Br$_2$La$_2$P (P-3m1) by r²SCAN+rVV10 → calculated energy band gap 0.00 eV
Ag2PtBr8 (C2/m) by r²SCAN+rVV10 → hole DOS mass m$_{dh}$ 4.4 m0, effective density of states in the valence band at 300 K 2.3e+20 cm^-3, VB1–VB2 splitting 0.00 eV
C$_{12}$H$_8$Br$_2$N$_2$O$_2$Os (Pc) by r²SCAN+rVV10 → 2p orbital population per C atom (occupied states) 2.5, centre of gravity of the occupied C 2p states with respect to the top of the valence band -5.56 eV, 2p orbital population per O atom (occupied states) 4.4, centre of gravity of the occupied O 2p states with respect to the top of the valence band -6.39 eV, 4p orbital population per Br atom (occupied states) 5.5, centre of gravity of the occupied Br 4p states with respect to the top of the valence band -1.68 eV
inverse Heusler CoMn$_2$Si by r²SCAN with spin–orbit coupling → Co orbital magnetic moment (spin quantization axis along a) 0.035 μ_B
MnSi$_2$Ti (Pbam) by DFT-r2SCAN (remark: metallic, and in good metals electrons carry most of the heat) → Pugh's ratio B/G 1.29, longitudinal acoustic velocity 7.98 km s⁻¹, transverse sound velocity 4.93 km s⁻¹, mean sound velocity v$_m$ 5.44 km s⁻¹, θ$_D$ 685 K, amorphous limit of the lattice thermal conductivity 1.8 W/mK
CoSbTe (Pmn2$_1$) by DFT-r2SCAN → volume-specific absorption cross-section σ$_{abs}$/V of a small sphere in H₂O (400–700 nm) 7.8 μm²/μm³, volume-specific absorption cross-section σ$_{abs}$/V of a small sphere in H₂O (700–1350 nm) 1.7 μm²/μm³
Ra2EuBiO6 (C2/m) by DFT-r2SCAN → electron DOS effective mass 5.2 m0, N$_c$ at 300 K 3e+20 cm^-3, ΔE to next CB (same spin) 0.10 eV, effective mass of a hole (m*$_h$) 2.1 m0, hole DOS mass m$_{dh}$ 2.8 m0, effective density of states in the valence band at 300 K 1.2e+20 cm^-3
Ba$_2$Ni$_5$Si$_4$ (C2/m) by DFT-r2SCAN → free-carrier plasma frequency 3.01 eV, rms band velocity at the Fermi level 3.77 ×10⁵ m/s, resistivity–mean free path product (ρλ) 22.3 ×10⁻¹⁶ Ω m², minimum plasma frequency 1.89 eV, plasma frequency along the direction where it is highest 4.31 eV, best-axis ρλ 12.3 ×10⁻¹⁶ Ω m²
Sr2Mg6Sn3 (P-62m) by DFT-r2SCAN → DOS at the Fermi level 0.28 per eV per atom
B$_6$Ba$_2$O$_{12}$Sr (R-3c) by DFT-r2SCAN → shear modulus 18.5 GPa, tensile modulus 49.5 GPa, Poisson's ratio 0.34, ρ$_{calc}$ 3.69 g/cm³, incompressibility K 41.1 GPa, universal anisotropy index (5G_V/G$_R$ + K$_V$/K$_R$ − 6) 6.5
barium hafnium sulfide (C2/m) by r²SCAN+rVV10 → distance between the nearest hafnium and sulfur atoms 2.53 Å, distance between the nearest barium and sulfur atoms 3.17 Å
Ba$_3$CeMnS$_6$ (R-3c) by r²SCAN+rVV10 → centre of gravity of the occupied Mn 3d states with respect to the top of the valence band -3.09 eV, 3p orbital population per S atom (occupied states) 5.1, centre of gravity of the occupied S 3p states with respect to the top of the valence band -2.62 eV
MgNiO$_6$Y$_2$ (R-3) by r²SCAN+U → Pugh's ratio B/G 2.21, longitudinal acoustic velocity 6.85 km s⁻¹, transverse sound velocity 3.64 km s⁻¹, mean sound velocity v$_m$ 4.07 km s⁻¹, θ$_D$ 551 K, amorphous limit of the lattice thermal conductivity 1.6 W/mK
Ag3SiS4 (I-42m) by DFT-r2SCAN → shear modulus 13.2 GPa, tensile modulus 37.2 GPa, Poisson's ratio 0.40, ρ$_{calc}$ 4.59 g/cm³, incompressibility K 63.6 GPa, universal anisotropy index (5G_V/G$_R$ + K$_V$/K$_R$ − 6) 0.95
Rh$_2$Sc$_4$Zn (R-3m) by DFT-r2SCAN → real part of the dielectric constant at a wavelength of 633 nm -2.7, dielectric loss factor ε″ at 633 nm wavelength 13
LaNi2Al (R-3m) by DFT-r2SCAN → La 5d partial density of states at the Fermi level per eV per La atom 0.62, La 4f partial density of states at the Fermi level per eV per La atom 0.087, Ni 3d partial density of states at the Fermi level per eV per Ni atom 0.44, Al 3p partial density of states at the Fermi level per eV per Al atom 0.60